Calculated properties

GGA-PBEsol predicts that ordered AlAs0.4Sb0.6 in Cm has a mean atomic volume of 27 Å3/atom.
DFT-LDA predicts that the ordered K0.5Na0.5C(010) surface in Pnma (film 13.6 angstroms in thickness) (remark: doubtful: it includes the strain energy of another functional's geometry) has a surface energy per unit area of 0.5 J/m².